Computed values

Compound; Symmetry; System; Functional; Remark; Result
TaTiAl6; Cmme; at 8 GPa; DFT-PBEsol; -; electronic density of states near the Fermi level (within about 0.4 eV) 0.292 states/eV per atom
ZrRhGa; P63/mmc, no. 194; -; DFT-PBEsol; -; lowest zone-centre optic mode frequency (negative when imaginary) 97.46 cm-1
ZrTiTa2Si4Ge4; Pmm2, no. 25; -; MACE-MPA-0 (machine-learned potential); without LO-TO splitting; top zone-centre optical mode 339 cm-1
Ag4Cu5; I4/mmm, no. 139; -; MACE-MPA-0 (machine-learned potential); -; volume per atom 14.7 Å3/atom
Ni3Sn4; C2/m, no. 12; -; SG4; doubtful: the average over energy may be far from the value at the Fermi level itself, and can even change the other way; electronic density of states near the Fermi level (within about 0.2 eV) 0.410 states/eV per atom
BaLa2FeO6; R-3, no. 148; -; HSE03; -; calculated bandgap 2.52 eV
TaW3S4Se4; Imm2, no. 44; biaxial ε_∥ = -2.4%, (010) plane; r²SCAN+D3(BJ); -; "distance from sulfur to the furthest atom in its first coordination sphere 2.427 angstrom; out-of-plane strain normal to (010) 1.014 %"
C16H22Br6F2N2Pb; P-1, no. 2; -; SevenNet-l3i5+D3(BJ) (machine-learned potential); -; volume per atom 12.0 Å3/atom